First-principles data

formula	space group	case	functional	computed energy gap [eV]
V2S5	P21/m	+1% biaxial strain in the (001) plane, other dimensions held	HSE06+D3(BJ)	0.51